Simulation summary

hybrid DFT (HSE06) predicts that InAlB₂P₄ (space group Pmm2) (at 7.5 GPa) has a maximum distance from B to its first-shell neighbors of 2.036 Å and a (V − V0)/V0 of -5.844 %. r2SCAN+rVV10 gives B₄P₃N (space group Imm2) a maximum distance from B to its first-shell neighbors of 1.823 Å. DFT (r2SCAN) predicts that AlBAsSb (space group Pmm2) has a maximum distance from B to its first-shell neighbors of 2.313 Å. DFT (r2SCAN) predicts that AlBN2 (space group Pmc21) (-2.4% biaxial strain in the (100) plane) has a maximum distance from B to its first-shell neighbors of 1.684 Å and a (100) out-of-plane strain of 1.312 %.